1. WC-type zirconium monotelluride: hybrid DFT (HSE06) density of states within about 0.4 eV of the Fermi energy 0.162 states/eV per atom